Simulation summary

Crystal & Space group & Case & experiment & Functional & Result \\
\hline
CdGa₂P₄Sn & I4̄, no. 82 & - & - & HSE06 hybrid DFT & calculated E_gap 1.47 eV \\
Mo₂N₆W & P1, no. 1 & - & - & r2SCAN meta-GGA & crystallographic density D_x 5.89 g/cm^3; energy relative to the most stable decomposition products 98 meV/atom; cohesive energy 5.68 eV/atom; electronic density of states at the Fermi level N(E_F) 0.11 per eV per atom \\
Mn2AlC & P63/mmc & double counting: fixed, bands: pbesol, kelvin: 600 & - & PBEsol+DMFT at 600 K with a fixed double counting & share of the density of states projected onto magnetic ions at the poorer gap edge in dynamical mean-field theory (0 if there is no gap or a wide band sets it) 0.00 % \\
La₂O₁₂Re₄Sr & Pmm2, no. 25 & - & - & HSE06 hybrid DFT & cell volume per atom 13.1 Å³/atom \\
A15 IrNb₃ & - & - & density = 11.52 g/cm³ & r2SCAN meta-GGA & crystallographic density D_x 11.46 g/cm^3; energy relative to the most stable decomposition products -115 meV/atom; cohesive energy 7.09 eV/atom; electronic density of states at the Fermi level N(E_F) 0.54 per eV per atom \\
Li₅MgSbTe₂ & Imm2, no. 44 & - & - & r2SCAN+rVV10 & total magnetic moment per atom 0.00 μ_B/atom \\
GeO₆RuTi & Cmm2, no. 35 & - & - & r2SCAN meta-GGA & crystallographic density D_x 5.80 g/cm^3; energy relative to the most stable decomposition products 20 meV/atom; cohesive energy 5.64 eV/atom; electronic density of states at the Fermi level N(E_F) 0.12 per eV per atom \\
Ba₃NiTe₄ & P6̄m2, no. 187 & - & - & r2SCAN meta-GGA & total magnetic moment per atom 0.00 μ_B/atom \\
B₁₂Ni & R3̄m, no. 166 & - & - & r2SCAN meta-GGA & calculated E_gap 0.58 eV \\
BaC₃Mg₂Y₂ & P4mm, no. 99 & - & - & r2SCAN meta-GGA & crystallographic density D_x 3.51 g/cm^3; energy relative to the most stable decomposition products 156 meV/atom; cohesive energy 4.74 eV/atom; electronic density of states at the Fermi level N(E_F) 0.54 per eV per atom \\
ZnSnSb2 & F-43m & (110) surface & - & r2SCAN+rVV10 & surface energy σ 0.51 J/m^2 \\
Li₃Mg₂O₆Os & Fddd, no. 70 & - & - & HSE06 hybrid DFT & calculated E_gap 2.88 eV \\